Simulation summary

We ran scalar-relativistic LDA on an isolated pair of neutral Co and In atoms (lowest electronic state found, relative to the separate atoms) (remark: not checked against measurements) and found that its interatomic potential energy U(r) at r = 2.2 Å is -2.430 eV.
We ran optB88-vdW//rev-vdW-DF2 on the reaction TaBr5(g) + Si2Cl6(g) + 11/2 H2(g) → TaSi2(s) + 5 HBr(g) + 6 HCl(g) (remark: this method missed its lab check, putting depositions too far uphill) and found that its E_elec(products) − E_elec(reactants) is 7.81 eV, its thermodynamic driving force as ΔG of reaction at 200 °C, each gas at 1 bar is 5.21 eV, its thermodynamic driving force as ΔG of reaction at 300 °C, each gas at 1 bar is 4.68 eV and its thermodynamic driving force as ΔG of reaction at 400 °C, each gas at 1 bar is 4.17 eV.